First-principles data

HSE06 run on h-BN (P63/mmc), O on N's site next to O on N's site, at the measured lattice, charge -1, spin 1/2, about C1 symmetry, nucleus: B with 1 O at 1.40 Å and 2 N at 1.46 to 1.50 Å, 2.14 Å from the atom with the most spin (remark: in a test radical the isotropic part was over 25% off the all-electron value) finished: isotropic ¹¹B hyperfine coupling constant = 4.90 MHz, ¹¹B anisotropic hyperfine constant b (A∥ = a + 2b) = 6.85 MHz